Calculated properties

formula & symmetry & functional & effective mass of electrons [m_e] \\
\hline
BaMgOS & Cmcm & HSE06 & 0.49 \\